DFT results

Cu1 Lu1 Sb2 in P4/nmm, relaxed using the r2SCAN functional; GGA-PBEsol; vF (Fermi-surface average) 10.1 ×10⁵ m/s
Hg2 Na1 in P6/mmm, relaxed using the r2SCAN functional; r²SCAN (remark: the lattice has imaginary phonons at 295 K in one or more functionals); vF (Fermi-surface average) 11.4 ×10⁵ m/s